Computed values

ωB97X-D3(BJ) gives the transition state of the gas-phase ligand exchange Ti(N(CH3)2)4 + BCl3 → Ti(N(CH3)2)3Cl + BCl2N(CH3)2 (singlet path) a length of the breaking Ti–N bond of 2.62 Å, a Mayer bond index of the breaking Ti···N bond of 0.12, a length of the breaking B–Cl bond of 2.35 Å, a Mayer bond index of the breaking B···Cl bond of 0.38, a Ti-Cl distance (forming bond) of 2.37 Å and a Mayer bond index for the forming Ti-Cl bond of 0.82.